triclinic Li3CoB2O6 [P-1, no. 2] was studied in r2SCAN+U, where its spacing between the uppermost valence band and the next one of like spin equals 0.00 eV. monoclinic ZrMn2O6 [C2/m, no. 12] was studied in r2SCAN+U, where its spacing between the uppermost valence band and the next one of like spin equals 0.00 eV.